DFT results

crystal, symmetry, case, functional, result
Sr2RhF8(20-1), C2/m, terminated by F over F and Sr, r²SCAN, filled surface-state position with respect to the VB maximum 0.32 eV; mean in-plane tensile surface stress 0.4 N/m
SrAg2Al5(100), Immm, terminated by SrAg2Al5 over SrAg2Al5, r²SCAN, outward relaxation of surface Sr atoms relative to the slab center 0.10 Å; outward relaxation of surface Ag atoms relative to the slab center 0.07 Å; outward relaxation of surface Al atoms relative to the slab center 0.01 Å